Calculated properties

Calculations on an O atom (bonded to 1 In and 2 Ga; 2.89 Å from the defect) at an O vacancy holding one H (charge -1; as H on metal; the missing O was bonded to 1 In, 1 Ga and 1 Zn; nearest metals Zn at 1.7 Å, In at 2.0 Å, Ga at 2.6 Å, Ga at 3.4 Å and Ga at 3.6 Å) in amorphous InGaZnO4 (cooled at 3 K/ps) with HSE06 on r2SCAN geometries (remark: such values missed their lab check; a learned potential made the glass; metals trap two of the electrons, and in HSE06 such forms are almost never as stable as charge +1) yield a ¹⁷O C_Q of 6.13 MHz.
Calculations on a substitutional silicon atom neighboring a carbon self-interstitial in diamond (C) (charge +1, spin 1/2, about Cs symmetry, nucleus: C with 3 C at 1.30 to 1.40 Å, part of the defect, 1.3 Å from the atom with the most spin) with DD-PBE0 on HSE06 geometries yield an A_iso(¹³C) of -19.0 MHz, an anisotropic ¹³C HFC A_aniso (A∥ = A_iso + 2A_aniso) of -2.17 MHz and a local spin population from Voronoi analysis of 0.007 electrons.
With PBEsol on HSE06 geometries, we obtain for fluorine incorporated on the oxygen sublattice neighboring strontium incorporated on the lanthanum sublattice in A-La2O3 (charge +1, spin 1/2, on the O site with 6 La at a mean 2.73 Å, about C1 symmetry, nucleus: O with 5 La at 2.79 to 2.83 Å, 1 Sr at 2.83 Å and 6 O at 2.98 to 3.19 Å, with the most spin) (remark: a lower, rearranged state exists) a ¹⁷O isotropic hyperfine coupling constant of -15.0 MHz, an electron–nuclear dipolar coupling constant T for ¹⁷O (A∥ = A_iso + 2T) of -64.5 MHz, a ¹⁷O nuclear quadrupole coupling e²Qq/h of -7.79 MHz and a local spin population from Voronoi analysis of 0.469 electrons.
With DD-PBE0 on r2SCAN+rVV10 geometries, we obtain for a SrTiO3–CaTiO3 perovskite superlattice with (110) orientation (2 and 2 cation planes in turn, stress-free, space group P-1) (remark: not checked against measurements) a calculated bandgap energy of 3.70 eV.
Calculations on the reaction O-H* + ZrCp(NMe2)3 → O-Zr(C5H5)(NMe2)2* + HNMe2 (first ligand exchange) on hydroxylated monoclinic ZrO2(-111), with 2.3 terminal OH, 2.3 bridging OH and 2.3 H2O per nm² (1.33 nm² cell) with HSE06-D3(BJ)//r2SCAN+rVV10 (remark: r2SCAN+rVV10 missed its lab check on barriers; a lower path may exist) yield an activation barrier from the adsorbed state of 0.20 eV, a saddle-point energy relative to the separated reactants of -1.05 eV and an activation energy of the reverse reaction starting from the adsorbed products of 0.41 eV.
Calculations on the reaction Al-O + H2O → Al-OH + H-O of one molecule with one Al-O bond in a-LaAlO3 (lowest found in a search over such bonds) with r2SCAN+rVV10 (remark: this method missed its lab check on reaction energies; a learned potential made the glass; the search is unsure in glasses with a metal; the attacked bond doesn't fully break; the energy may include a settling of the glass) yield a product-state energy with the free molecule plus empty glass as the zero of energy (negative = more stable) of -1.64 eV.
With HSE06 on r2SCAN+rVV10 geometries, we obtain for polar orthorhombic (Pca21) Hf0.5Zr0.5O2 with Al on 3.12% of the cation sites and P on 3.12% of the cation sites (stress-free, one quasi-random Hf15Zr15AlPO64 cell, lowest unconstrained path found for polarization reversal in 32 formula units) (remark: not checked against measurements; the saddle is unconfirmed) a polarization reversal barrier of 10.9 meV per formula unit.
Calculations on tantalum incorporated on the hafnium sublattice neighboring yttrium incorporated on the zirconium sublattice in HfZrO4 (Pc, no. 7) (polar orthorhombic phase, Hf and Zr in alternate (001) planes, charge +1, spin 1/2, about C1 symmetry, nucleus: O with 2 Hf at 2.09 to 2.13 Å, 1 Zr at 2.20 Å and 1 Y at 3.02 Å, 2.7 Å from the atom with the most spin) with r2SCAN on HSE06 geometries (remark: a lower, rearranged state exists; in a test radical the isotropic part was over 25% off the all-electron value) yield a ¹⁷O isotropic hyperfine coupling constant of -11.7 MHz and an electron–nuclear dipolar coupling constant T for ¹⁷O (A∥ = A_iso + 2T) of -11.4 MHz.
With r2SCAN+rVV10//rev-vdW-DF2, we obtain for the reaction SiH3N(CH3)2* → N(CH3)2* + SiH3* on Si-terminated C54-TiSi2(111) precovered with 3.7 N(CH3)2 per nm² (1.36 nm² cell) (remark: the same calculation in rev-vdW-DF2 missed its lab check on clean surfaces' barriers; an adsorbed state may be short-lived; it may split as it lands; the layer rearranges into a higher form than its reference, and a lower one may exist; the barrier may be far too high, as the top wasn't joined to the reactant; no saddle, as the path falls straight to the products) a maximum energy along the proposed reaction path, relative to the adsorbed reactant of 1.16 eV.
With PBEsol on HSE06 geometries, we obtain for Nb on Hf's site next to a vacancy of O in monoclinic HfO2 (P21/c) (charge -1, spin 1, on the O site with 4 Hf at a mean 2.20 Å, about C1 symmetry, nucleus: Nb with 6 O at 2.12 to 2.26 Å, part of the defect and with the most spin) (remark: transition-metal guests' couplings missed their lab check; much of the isotropic part may be the PAW potential's error; the PAW potential put a test molecule's isotropic part far off; the orbital term is left out, and may be large) an isotropic HFCC of niobium-93 of -95.2 MHz.
Calculations on chlorine incorporated on the carbon sublattice neighboring scandium incorporated on the silicon sublattice in 4H-SiC (4H polytype, charge +1, spin 1/2, on the quasi-cubic site of C and the quasi-cubic site of Si, about Cs symmetry, nucleus: Cl with 3 Si at 2.24 to 2.53 Å and 1 Sc at 2.49 Å, part of the defect, 2.53 Å from the atom with the most spin) with DD-PBE0 on HSE06 geometries yield a local spin population from Voronoi analysis of 0.024 electrons.
With rev-vdW-DF2, we obtain for CH2C(O)O(ads) → CHC(O)O(ads) + H(ads) on the Rh(100) surface (remark: this method missed its lab check) an intrinsic activation energy of the surface step, from the adsorbed reactant of 0.77 eV.
Calculations on interstitial nitrogen in Ta2C (P-3m1, no. 164) (most stable site, N next to 6 Ta and 2 C, N taken from NH3 with release of H2) with r²SCAN (remark: not checked against measurements) yield an E_sol (no ZPE) of -0.18 eV and a ZPE-corrected solution energy of -0.59 eV.
Calculations on sulfur incorporated on the oxygen sublattice neighboring zirconium incorporated on the silicon sublattice in α-quartz SiO2 (P3_221, no. 154) (charge +3, spin 1/2, about C1 symmetry, nucleus: Si with 3 O at 1.59 Å and 1 S at 2.34 Å, 2.34 Å from the atom with the most spin) with r2SCAN on HSE06 geometries yield a local spin population from Voronoi analysis of -0.004 electrons.
With HSE06 ΔSCF on r2SCAN+rVV10 geometries, we obtain for a C atom (in C6H16NSi; bonded to 3 H and C; one of 4 alike) of reacted SiH3(NiPr2) (split into C6H16NSi (on Cu and O) and H (on Cu)) on clean (111) surface of Cu2O (coverage 0.81 per nm²) (remark: not checked against measurements; another termination may be more stable; the surface is metastable, as it has a lower form; includes a rearrangement of the slab; other products may be lower) a C 1s binding energy shift relative to C bonded to 3 H and C in gas-phase SiH3(NiPr2) of -0.16 eV.
Calculations on Rh migration by the vacancy mechanism in Ta2AlC (P63/mmc) (on Al's site, paired with a vacancy of Al) with r²SCAN (remark: this method missed its lab check; diffusion in real samples may be far faster) yield an activation energy of diffusion with equilibrium vacancies, referenced to bulk Al of 3.91 eV.
With r2SCAN+rVV10, we obtain for the band of the Mo-Cl stretch of Cl bonded to Mo (one mode per cell) at the reacting site after the step MoO2Cl2 → MoO2Cl* + Cl* on clean (100) face of germanium with p(2×2)-ordered buckled dimers (1.3 nm² cell) (remark: not checked against measurements; the product may have lower forms) an IR intensity per cell from the dynamic dipole normal to the surface of 44 km/mol.
With r2SCAN+rVV10, we obtain for the reaction CBr4(g) → CBr3* + Br* (dissociative adsorption; CBr3 goes to the Ga atom and Br to the N atom) at two bonded surface atoms (bare Ga and bare N) on clean GaN(10-10) (1.32 nm² cell) a product-state bond length of the newly formed C–Ga bond of 2.04 Å and a product-state bond length of the newly formed Br–N bond of 1.95 Å.
Calculations on the cleavage of the Ge–Si bond by aqueous HF2⁻ in the Ge(OH)F2-SiH3 cluster model of SiGe (3 further explicit waters, etchant at 1 mol/L, associative path) with ωB97M-V/SMD//B3LYP-D4 (remark: this method missed its lab check) yield a free energy of the pre-reaction complex with respect to the isolated reactants at 25 °C of 17.4 kJ/mol, a Gibbs free energy of the first intermediate (adduct) relative to the separated reactants at 25 °C of -2.3 kJ/mol, a free energy of intermediate 2 (an adduct) with respect to the isolated reactants at 25 °C of 35.1 kJ/mol, a G_rel of the 3rd TS (Ge–Si bond scission with H transfer, T = 25 °C, zero at isolated reactants) of 147.1 kJ/mol and a relative Gibbs energy of the post-reaction complex (25 °C, separated reactants as zero) of -32.1 kJ/mol.
Calculations on the etch step (*Si)2SiBr2 + Cl(g) → (*Si)SiBr2Cl + *Si• (Cl• breaking the Si-Si back bond; once the site has reacted with 1 Br2) on dimer-reconstructed Si(100)-(2×1) surface with each dimer atom capped by one Br (1.18 nm² cell) with RPBE//r2SCAN+rVV10 (remark: r2SCAN+rVV10 missed its lab check on barriers; includes the strain of a crowded layer; its electronic state is in doubt; one ligand starts as a bridge to another atom; other bonds change too; semilocal DFT tends to lower or remove radicals' barriers; without the halogen atom's spin-orbit coupling) yield a transition-state energy vs. reactants at infinite separation of 0.27 eV.
Calculations on interstitial B in Al2SbAs (P-4m2) (an ordered alloy) with DD-RSH-CAM (remark: a lower state may be missing; this method missed its lab check) yield a highest stable defect charge state of 1 e and a lowest thermodynamically stable charge state of -1 e.
With r2SCAN ΔSCF on r2SCAN+rVV10 geometries, we obtain for an In atom (in CH3In; bonded to C, and to 4 O of the surface) of the adsorbed product of the step O-H* + O-InMe2* → (O)2InMe* + CH4 (earlier: InMe3 binds at O-H and loses Me as CH4) on hydroxylated rutile SnO2(110) with surface densities of 4.7 terminal and 4.7 bridging OH per nm² (coverage 0.78 per nm²) (remark: not checked against measurements; the product may have lower forms) a BE(In 3d5/2) − BE(In 3d5/2, In bonded to 3 C in gaseous InMe3) of -0.16 eV, an initial-state component of the In 3d5/2 CLS relative to In bonded to 3 C in gaseous TMIn of 0.95 eV and a final-state (screening) contribution to the In 3d5/2 core-level shift relative to In bonded to 3 C in gaseous InMe3 of -1.11 eV.
Calculations on a self-supporting film (orientation (100), thickness 2.94 nm) of Co (Fm-3m, no. 225) (17 atomic layers, 300 K, current along [001]) with RPBE on rescaled PBEsol geometries (remark: not checked against measurements; a lower magnetic state may have been missed) yield a ballistic conductance divided by width (G_b/W) of 56.0 G₀/nm, a ballistic conductance per unit area of 1.44 ×10¹⁵ S/m², a ratio of ballistic conductance per cross-sectional area to that of the bulk of 0.875, a conductivity relative to bulk at the same constant relaxation time of 0.865 and a ratio of majority-spin to total ballistic conductance of 33 %.
Calculations on magnesium incorporated on the aluminum sublattice neighboring titanium incorporated on the aluminum sublattice in AlN (charge 0, atom: Mg with 4 N at 2.01 to 2.07 Å, part of the defect) with r²SCAN yield a Mg Bader charge q (ground state) of 1.61 e.
With r2SCAN+rVV10//rev-vdW-DF2, we obtain for the reaction CH3N(CH3)CH2CHNCH* → N(CH3)2* + CH2CHNCH* on Al-terminated NiAl(100) (remark: the same calculation in rev-vdW-DF2 missed its lab check) an intrinsic activation energy of the surface step, from the adsorbed reactant of 0.80 eV.
Calculations on originally adsorbate-free β-Si3N4(10-10) with 3.0 × 10¹⁴ N atoms/cm² each replaced by 3 Br (1.32 nm² cell) with r2SCAN+rVV10 (remark: a rebuilt layer, which a real surface needn't reach; this coverage is unstable against its neighbours, or a lower structure was missed) yield a HOMO level of the slab's upper half relative to vacuum of -6.70 eV and a lowest unoccupied eigenvalue of the upper half of the slab, aligned to the vacuum level of -2.42 eV.
With G0W0 from r2SCAN + r2SCAN relaxation energies, we obtain for titanium incorporated on the gallium sublattice in Ga3AlP4 (P-43m, no. 215) (an ordered alloy) (remark: less sure for a partly filled d or f shell; not converged with the cell's size; not checked against measurements) an ε(+/0) − E_v of 1.16 eV.
With r²SCAN, we obtain for an In atom (bonded to 6 O; 3.48 Å from the defect) at an O vacancy holding two H (charge +2; as one H on metal and a hydroxyl; the missing O was bonded to 4 In; nearest metals In at 2.1 Å, In at 2.1 Å, In at 2.4 Å, In at 2.6 Å and In at 3.5 Å) in amorphous In2O3 (remark: not checked against measurements; a learned potential made the glass; without the cell's charged background, about 0.2 eV higher per unit of positive charge; with the core hole its sign may differ) an In 1s binding energy shift without final-state effects, relative to the In average in the defect-free film of -0.07 eV and an initial-state chemical shift of the In 1s XPS binding energy from the same atom's defect-free value of 0.18 eV.
With HSE06-D3(BJ)//r2SCAN+rVV10, we obtain for the reaction PH3(g) + Cl* → PH2* + HCl(g) (exchange with a surface group; the molecule's H atom bonds to the surface group's Cl atom, and the rest of the molecule stays on the surface) at a surface Al atom on otherwise bare AlSb(110) (a neighbouring Sb bears H, 1.61 nm² cell) (remark: not checked against measurements) a precursor-state adsorption energy before reaction (negative = bound) of -1.34 eV and a reaction energy after desorption of the gaseous product, relative to the separated reactants of 1.00 eV.
Calculations on the (153) surface plane of TiN (Fm-3m, no. 225) (unreconstructed, vicinal to Ti-ended (111), lowest-energy edge termination in PBEsol at midway chemical potentials, whose least coordinated atom is Ti with 3 neighbours, with 1 more N atom per period than the crystal and its terraces would have) with RPBE on rescaled PBEsol geometries (remark: not checked against measurements) yield a surface energy σ (chemical potentials midway between the pure elements' limits) of 2.25 J/m2.
Calculations on near-interfacial Ga_i defect in an a-HfO2/a-In3GaZn2O8 stack (0.0 Å into the amorphous In3GaZn2O8 from interface 2, bonded to 4 O at charge +3, bonded to 1 Ga + 3 O at charge +1) with HSE06 (remark: one site in one model; a metastable level; the glass itself may hold the carrier; includes a wider rearrangement of the stack; not converged with the cell's size; this method missed its lab check; includes rebonding) yield an E − E_V of amorphous In3GaZn2O8 for the vertical +2 → +1 transition of 3.13 eV, an energy gained by relaxing the defect in charge state +1 from the geometry of charge state +2 of 0.96 eV, an E − E_V of amorphous In3GaZn2O8 for the vertical +1 → +2 transition of 0.99 eV, an energy gained by relaxing the defect in charge state +2 from the geometry of charge state +1 of 1.18 eV and a configuration-coordinate difference ΔQ between the +2 and +1 charge states of 17.8 amu^½ Å.
With rev-vdW-DF2, we obtain for an ordered monolayer of the sulfonic acid C12H26O3S (R-SO3H → RSO3* + H*, R = dodecyl, H* on a surface anion) on bare (110) surface of RuO2 (5.1 molecules per nm², 2 per cell) (remark: this kind of calculation missed its lab check; r2SCAN+rVV10's magnetism here may be an artefact; not every molecule is bonded to the surface; protons moved, so the layer isn't quite the equation's product; without spin, though the layer may be magnetic) a monolayer thickness d between the uppermost atoms of the uncoated substrate and of the molecules, neglecting H of 16.5 Å.